When the (01-12) surface of MgNi4O8 [R-3m] (ending in 2 O over MgNi2, from the bulk band edges) is calculated with r²SCAN+U, the ionization energy is 7.34 eV.
When a (001)-oriented surface of BaAu2GeSe4 [I222, No. 23] (top layer AuSe2, then BaGe, from the bulk band edges) is calculated with DFT-HSE06, the ionization energy is 5.09 eV.
We ran DFT-HSE06 on a (101)-oriented surface of tin(II) telluride [Pnma, No. 62] (top layer Sn, then Sn, from the bulk band edges) and found that its ionization energy is 4.44 eV.
When the (101) surface of Ga4SnSb2Se [I-42m] (ending in Ga over Se, from the bulk band edges) is calculated with r²SCAN+rVV10, the ionization energy is 4.51 eV.
We ran DFT-HSE06 on a (001)-oriented surface of bismuth disulfide [P21, No. 4] (top layer Bi, then S, from the bulk band edges) and found that its ionization energy is 5.34 eV.
When the (100) surface of Ba4Ga4SnSe12 [P-421c] (ending in Se over Ga and BaSe, from the bulk band edges) is calculated with DFT-HSE06, the ionization energy is 5.67 eV.
When a (100)-oriented surface of K2(OH)Br [P21/m, No. 11] (top layer O, then 2 K, from the bulk band edges) is calculated with DFT-HSE06, the ionization energy is 5.65 eV.
We ran DFT-r2SCAN on a (11-1)-oriented surface of BaCaCuO3 [C2/m, No. 12] (top layer Ba, then O, from the bulk band edges) and found that its ionization energy is 3.21 eV.
When a (10-1)-oriented surface of monoclinic lanthanum disulfide (top layer La, then S, from the bulk band edges) is calculated with DFT-HSE06, the ionization energy is 4.96 eV.
When the (110) surface of vacancy-ordered double perovskite Rb2PdCl6 [Fm-3m] (ending in 2 Cl over Rb2PdCl2, from the bulk band edges) is calculated with DFT-HSE06, the ionization energy is 8.14 eV.
When a (130)-oriented surface of Sr4SnSe5 [I4, No. 79] (top layer Sr4SnSe5, then Sr4SnSe5, from the bulk band edges) is calculated with DFT-HSE06, the ionization energy is 4.35 eV.
When a (110)-oriented surface of Bi3AsS6 [Cmc21, No. 36] (top layer S, then Bi, from the bulk band edges) is calculated with DFT-HSE06, the ionization energy is 5.90 eV.
We ran DFT-HSE06 on the (10-14) surface of CoSn(BO3)2 [R-3] (ending in 2 O over CoSnB2O2, from the bulk band edges) and found that its ionization energy is 7.90 eV.
When a (11-1)-oriented surface of ordered BeGeAs0.5P1.5 [C2, No. 5] (top layer BeP, then GeP, from the bulk band edges) is calculated with DFT-HSE06, the ionization energy is 5.61 eV.
When the (103) surface of Sr2Cu3O4Cl2 [I4/mmm] (ending in Cu over O2Cl, from the bulk band edges) is calculated with DFT-HSE06, the ionization energy is 5.20 eV.
We ran DFT-HSE06 on a (11-1)-oriented surface of C12H8Hg2I4N6 [P-1, No. 2] (top layer H (out of CH3), then CH2 (out of CH3), 2 C, CN, CH, NI (out of HgNI), C, N, N, C, HgN (out of HgNI) and I, from the bulk band edges) and found that its ionization energy is 6.29 eV.
We ran r²SCAN+rVV10 on a (20-1)-oriented surface of Y2BiGaS6 [P21/m, No. 11] (top layer S, then Bi, from the bulk band edges) and found that its ionization energy is 6.60 eV.
We ran r²SCAN+rVV10 on a (001)-oriented surface of Ge3SeS2 [P21/m, No. 11] (top layer Se, then Ge, from the bulk band edges) and found that its ionization energy is 4.91 eV.
When a (110)-oriented surface of Cs2KMoF6 [Fm-3m, No. 225] (top layer 2 F, then Cs2KMoF2, from the bulk band edges) is calculated with r²SCAN+U, the ionization energy is 5.26 eV.
When a (0001)-oriented surface of Ba3Nb6Si4O26 [P-62m, No. 189] (top layer Ba3O3, then 6 O, from the bulk band edges) is calculated with DFT-r2SCAN, the ionization energy is 3.64 eV.
When the (110) surface of Cs3AlO3 [P21/c] (ending in Cs (out of CsO) over O, Cs (out of CsO), O, Cs, Al and 2 O, from the bulk band edges) is calculated with DFT-r2SCAN, the ionization energy is 2.21 eV.
When the (001) surface of Hf2Pd2InSb [I-42d] (ending in 2 Pd over Hf2InSb, from the bulk band edges) is calculated with DFT-r2SCAN, the ionization energy is 4.28 eV.
We ran DFT-HSE06 on a (010)-oriented surface of AgMoF6 [P-1, No. 2] (top layer F, then 2 F, from the bulk band edges) and found that its ionization energy is 7.43 eV.
When a (101)-oriented surface of ordered Sr0.5Ca0.5MoO4 [I-4m2, No. 119] (top layer O, then MoO and 2 O, from the bulk band edges) is calculated with DFT-r2SCAN, the ionization energy is 9.37 eV.